* tetragonal BaYMn2O5 (P4/nmm, #129): HSE06 hybrid DFT calculated band gap 0.83 eV